First-principles data

Within DFT (LDA), TiCuAl (space group I4mm, tetragonal) is found to have a theoretical band gap of 0.00 eV. W2MoReSe8 (space group P3m1) (-1.5% biaxial strain in the (10-10) plane) was studied in PBE+D3(BJ), where its volume equals 19.1 Å³ per atom. Within PW91, Fe6GaBi (space group P-6m2) (spins alternating (0001) planes) is found to have a density of states within about 0.2 eV of the Fermi level of 1.135 states/eV per atom, a spin polarisation near the Fermi level of 3.81 % and a largest spin moment on one atom of 1.936 μB. Within DFT (PBE), ordered Mg₀.₇₅Zn₀.₂₅O (space group P4/mmm, tetragonal) is found to have an energy relative to the P3m1 structure of -28.65 meV/atom. Within DFT (PBE), MgPbSSe (space group R3m, rhombohedral) ((112̄0) in-plane biaxial strain of -2.4%, no out-of-plane cell relaxation) is found to have a mean electron mass of 0.27 electron masses. Cu₂SiP₂ (space group Pmmm, orthorhombic) (pressure: 10 GPa) was studied in DFT (r2SCAN), where its lattice constant a equals 3.132 Å, its lattice constant b equals 3.716 Å, its lattice constant c equals 5.976 Å, its density equals 5.184 g/cm³, its mean distance to the nearest neighbour equals 2.291 Å and its shortest distance from Cu to its first shell of neighbours equals 2.221 Å. Within PBEsol+D3(BJ), Ca3CSe (space group Pm-3m) is found to have a volume of 22.3 Å³ per atom. Hf₆CoBi₂ (space group P6̄2m, hexagonal) was studied in DFT (PBEsol), where its volume equals 20.7 Å³ per atom. Within PBE+D3(BJ), ordered In₀.₅Ga₀.₅Te (space group P6̄m2, hexagonal) is found to have a shear modulus (Hill average) of 14.85 GPa, a Young's modulus (Hill average) of 37.08 GPa, an elastic constant C11 of 59.68 GPa, an elastic constant C12 of 17.35 GPa, an elastic constant C13 of 10.22 GPa and an elastic constant C33 of 35.35 GPa. Within MS2, Ni₃AgCu₂Bi₂ (space group Pmm2, orthorhombic) is found to have a density of states within about 0.2 eV of the Fermi level of 0.606 states/eV per atom. YRh₂Si₂ (space group I4/mmm, tetragonal) was studied in DFT (PBEsol), where its density of states within about 0.2 eV of the Fermi level equals 0.425 states/eV per atom. MgVAsO₆ (space group Cm, monoclinic) (pressure: 1.5 GPa) was studied in GLLB-SC, where its theoretical band gap equals 3.92 eV.